Computed values

At the DFT (r2SCAN) level, Au1 Sn1 Ti2 (space group P4/mmm, no. 123) shows an ε″ (interband, 3 eV) of 13 and an ε″ (interband, 5 eV) of 16.
At the DFT (r2SCAN) level, In2 Zr1 (space group Pnma, no. 62) shows an ε″ (interband, 3 eV) of 19 and an ε″ (interband, 5 eV) of 11.
At the DFT (r2SCAN) level, Bi1 C4 Ti6 (space group Cmcm, no. 63) shows an ε″ (interband, 3 eV) of 16 and an ε″ (interband, 5 eV) of 11.
According to DFT (r2SCAN), Ag1 In1 (space group P2$_1$/m, no. 11) has an ε″ (interband, 3 eV) of 6.5 and an ε″ (interband, 5 eV) of 2.3.
At the DFT (r2SCAN) level, Co1 Pd1 Pt1 (space group Cmcm, no. 63) shows an ε″ (interband, 0.5 eV) of 66, an ε″ (interband, 0.75 eV) of 64, an ε″ (interband, 1 eV) of 65, an ε″ (interband, 1.25 eV) of 51, an ε″ (interband, 1.5 eV) of 43 and an ε″ (interband, 2 eV) of 27.
At the DFT (r2SCAN) level, Ga1 Mg1 Zn1 Zr1 (space group Pmmm, no. 47) shows an ε″ (interband, 3 eV) of 17 and an ε″ (interband, 5 eV) of 9.6.
At the DFT (r2SCAN) level, Ag5 Eu1 (space group P6/mmm, no. 191) shows an ε″ (interband, 0.5 eV) of 65, an ε″ (interband, 0.75 eV) of 33, an ε″ (interband, 1 eV) of 23, an ε″ (interband, 1.25 eV) of 17, an ε″ (interband, 1.5 eV) of 15 and an ε″ (interband, 2 eV) of 6.9.
According to DFT (r2SCAN), Zr4CuGe (space group P4/mcc) has an ε″ (interband, 3 eV) of 12 and an ε″ (interband, 5 eV) of 9.0.